Calculated properties

With r2SCAN, we obtain for Zr2InAl (space group P4/mmm) a mean atomic volume of 20.6 A^3/atom. With r2SCAN, we obtain for La23Mg4Rh7 (space group P63mc) a mean atomic volume of 30.7 A^3/atom.